Simulation summary

According to CCSD(T)//PBE0-D3(BJ), the gas-phase reaction Fe(C6H6)(chd) → Fe(C6H6) + chd (chd: 1,3-cyclohexadiene) (remark: not checked against measurements; a large T1 diagnostic; the program warned about an electronic state) has a BDE at 298 K of 294.4 kJ mol⁻¹.